1. hexagonal zirconium tin nitride (Zr5Sn3N) (P6_3/mcm), neutral zirconium monovacancy (17-fold site), 36 atoms/cell: r²SCAN+SOC electronic density of states near the Fermi level (within about 0.4 eV) 0.524 states/eV per atom
2. A15 Ta3Sn: GAM electronic density of states near the Fermi level (within about 0.4 eV) 0.958 states/eV per atom
3. Hf2Sn2S5Te3 (Cm): LDA electronic density of states near the Fermi level (within about 0.4 eV) 0.225 states/eV per atom
4. Zr10Ga2CdIn3 (Fmm2): r2SCAN electronic density of states near the Fermi level (within about 0.4 eV) 1.050 states/eV per atom, mixing enthalpy with respect to I4/mcm Zr5GaCd2 and I4/mcm Zr5GaIn2 -0.187 meV per atom
5. D022 VPd3 (I4/mmm), Ti substituting for V, 1 in 8: r2SCAN electronic density of states near the Fermi level (within about 0.4 eV) 0.827 states/eV per atom, spin polarisation of the electronic states near the Fermi level 32.30 %, largest on-site spin moment 1.507 Bohr magnetons
6. trigonal SnPtS2Te2 (P3m1): r²SCAN+D3(BJ) electronic density of states near the Fermi level (within about 0.4 eV) 0.244 states/eV per atom
7. tetragonal PtCu6Zn intermetallic (P4/mmm), neutral platinum monovacancy, 32 atoms/cell: PBEsol electronic density of states near the Fermi level (within about 0.4 eV) 0.326 states/eV per atom
8. rhombohedral Zr2V3W intermetallic (R-3m), neutral vanadium monovacancy, 24 atoms/cell: r²SCAN-L electronic density of states near the Fermi level (within about 0.4 eV) 1.400 states/eV per atom
9. Hf4ZrC2N3 (I4mm), neutral Zr vacancy, 50-atom cell: HISS electronic density of states near the Fermi level (within about 0.4 eV) 0.187 states/eV per atom
10. Pt5Cu7 (P3m1): PBEsol+SOC electronic density of states near the Fermi level (within about 0.4 eV) 0.527 states/eV per atom
11. MoPt2Si3 (Pmc21), neutral Pt-on-Si antisite (next to 4 Mo and 2 Pt), 24-atom cell: HSE06 electronic density of states near the Fermi level (within about 0.4 eV) 0.275 states/eV per atom
12. cubic Ti3Sn intermetallic (Pm-3m): LAK electronic density of states near the Fermi level (within about 0.4 eV) 1.334 states/eV per atom
13. tetragonal Ru3CoAl4 intermetallic (P4/mmm), nickel substituting for cobalt, 1 in every 4 substituted: r2SCAN electronic density of states near the Fermi level (within about 0.4 eV) 0.637 states/eV per atom
14. triclinic tantalum tungsten sulfide (Ta2W3S10) (P1), oxygen substituting for sulfur (site 10 of 10), 1 in every 20 substituted: r²SCAN+D3(BJ) electronic density of states near the Fermi level (within about 0.4 eV) 0.276 states/eV per atom
15. cubic VW intermetallic (Fd-3m): PBEsol electronic density of states near the Fermi level (within about 0.4 eV) 0.946 states/eV per atom
16. monoclinic SrCa3Zn intermetallic (Cm), neutral strontium self-interstitial, 30 atoms/cell: HSE06 electronic density of states near the Fermi level (within about 0.4 eV) 0.867 states/eV per atom
17. L12 PtCu3: r²SCAN+D3(BJ)+SOC electronic density of states near the Fermi level (within about 0.4 eV) 0.465 states/eV per atom
18. cubic MnAl intermetallic (Pm-3m), rhenium substituting for aluminum, 1 in every 16 substituted: PBEsol electronic density of states near the Fermi level (within about 0.4 eV) 0.962 states/eV per atom, spin polarisation of the electronic states near the Fermi level -74.44 %, largest on-site spin moment 1.890 Bohr magnetons
19. monoclinic NiPdAu4Sn8 intermetallic (C2/m): PBEsol electronic density of states near the Fermi level (within about 0.4 eV) 0.419 states/eV per atom, mixing enthalpy with respect to R-3m PdAu2Sn4 and R-3m NiAu2Sn4 1.583 meV per atom
20. orthorhombic W2MoAl intermetallic (Ama2): BEEF-vdW electronic density of states near the Fermi level (within about 0.4 eV) 0.403 states/eV per atom
21. Y3Au2Al3 (P31m), Pd substituting for Au, 1 in 6: r2SCAN electronic density of states near the Fermi level (within about 0.4 eV) 0.580 states/eV per atom
22. monoclinic Ta2W3Mo2 intermetallic (C2/m): PBEsol electronic density of states near the Fermi level (within about 0.4 eV) 0.455 states/eV per atom, Voigt–Reuss–Hill shear modulus 119.5 GPa, E_VRH 313.4 GPa, Poisson's ratio from the Hill-averaged bulk and shear moduli 0.312
23. monoclinic ordered W0.875Mo0.125N (P2), neutral tungsten monovacancy (site 3 of 4), 32 atoms/cell: optPBE-vdW electronic density of states near the Fermi level (within about 0.4 eV) 0.446 states/eV per atom
24. tetragonal Ba2CaMg3 intermetallic (P4/mmm), lanthanum substituting for calcium, 1 in every 4 substituted: r²SCAN+SOC electronic density of states near the Fermi level (within about 0.4 eV) 0.902 states/eV per atom